Within r2SCAN+rVV10, ScPSe2S2 [P-1] is found to have an average on-site force constant of Sc of 120 N/m, an average on-site force constant of P of 329 N/m, an average on-site force constant of Se of 132 N/m and an average on-site force constant of S of 150 N/m. Ba2SrSb2 [P-3m1] was studied in r2SCAN+rVV10, where its average on-site force constant of Ba equals 60 N/m, its average on-site force constant of Sr equals 35 N/m and its average on-site force constant of Sb equals 64 N/m. FeSn2F6 [P-1] was studied in r2SCAN+U+rVV10, where its average on-site force constant of Fe equals 164 N/m, its average on-site force constant of Sn equals 118 N/m and its average on-site force constant of F equals 75 N/m. Within r2SCAN+rVV10, CsNaSe [P4/nmm] is found to have an average on-site force constant of Cs of 27 N/m, an average on-site force constant of Na of 39 N/m and an average on-site force constant of Se of 52 N/m. Within r2SCAN, wurtzite-stannite copper zinc germanium sulfide is found to have an average on-site force constant of Cu of 69 N/m, an average on-site force constant of Zn of 102 N/m, an average on-site force constant of Ge of 235 N/m and an average on-site force constant of S of 160 N/m. Within r2SCAN, ZrVGe [I4/mmm] is found to have an average on-site force constant of Zr of 184 N/m, an average on-site force constant of V of 157 N/m and an average on-site force constant of Ge of 186 N/m. Within r2SCAN, Sr2Si5N8 [Pmn21] is found to have an average on-site force constant of Sr of 99 N/m, an average on-site force constant of Si of 578 N/m and an average on-site force constant of N of 395 N/m. IrAsTe [P213] was studied in r2SCAN, where its average on-site force constant of Ir equals 273 N/m, its average on-site force constant of As equals 214 N/m and its average on-site force constant of Te equals 232 N/m. In5As3Se3 [Pmm2] was studied in r2SCAN+rVV10, where its average on-site force constant of In equals 136 N/m, its average on-site force constant of As equals 159 N/m and its average on-site force constant of Se equals 105 N/m. Within r2SCAN+rVV10, tetragonal CsAgCl2 is found to have an average on-site force constant of Cs of 24 N/m, an average on-site force constant of Ag of 50 N/m and an average on-site force constant of Cl of 46 N/m. weberite-type calcium pyroantimonate was studied in r2SCAN, where its average on-site force constant of Ca equals 108 N/m, its average on-site force constant of Sb equals 608 N/m and its average on-site force constant of O equals 231 N/m. Within r2SCAN, Zr2TiPd4Sb4 [I-42m] is found to have an average on-site force constant of Zr of 176 N/m, an average on-site force constant of Ti of 134 N/m, an average on-site force constant of Pd of 148 N/m and an average on-site force constant of Sb of 148 N/m.